First-principles data

Formula  Space group  Case  Theory  Remark  Result
ZnK4As2  No. 166  neutral potassium vacancy (10-fold site), 28-atom cell  PW91  -  largest local spin magnetic moment μ<sub>spin</sub> 0.127 μB
ordered Al<sub>0.75</sub>In<sub>0.25</sub>Sb<sub>0.25</sub>As<sub>0.75</sub>  R3m  -  HSE06+D3(BJ)  doubtful: it includes the strain energy of another functional's geometry  mixing energy relative to Al<sub>3</sub>InSb<sub>4</sub> and Al<sub>3</sub>InAs<sub>4</sub> in the P-43m structure 25.81 meV/atom